Simulation summary

compound & space group & method & range-separation parameter μ [Å⁻¹] \\
\hline
Ga1 N4 Ta1 Zn2 & Pmn2$_1$, orthorhombic & a fit to the RPA's screening (on r²SCAN's bands) & 1.40 \\